compound, space group, case, functional, remark, result
pair of neutral Rb and W atoms in vacuum, -, "lowest-lying state found, measured from the free-atom dissociation limit", scalar-relativistic r2SCAN, not checked against measurements, pair potential V(r) at r = 0.8 Å 573.7 eV; pair potential V(r) at r = 0.9 Å 357.4 eV; pair potential V(r) at r = 1 Å 226.8 eV
one In atom on substrate-free monolayer 1H-MoSe2 with an isolated O_Se point defect in the top Se sublayer, -, -, RPBE on r2SCAN+rVV10 geometries, the same calculation in r2SCAN+rVV10 missed its lab check, "Eb at the lowest-energy site, relative to the free atom (positive = bound) 0.82 eV; saddle-point energy for permeation relative to the free atom 4.60 eV; energy at the most stable site relative to an adatom on the pristine sheet -0.34 eV; saddle-point energy for permeation through the sheet, relative to an adatom on the pristine sheet 5.08 eV"
SiC, P63mc, extrinsic stacking fault on (0001), r²SCAN, -, "excess volume per unit fault area, ΔV/A -0.024 Å; electron potential-energy step across the fault, towards the cation face -0.382 eV"
dissociative ionization of gaseous NiF3 into NiF2 + F⁺ + 2 e⁻ by electron impact, -, -, r2SCAN-D4//ωB97X-D3(BJ), not checked against measurements, thermochemical threshold at 0 K 20.03 eV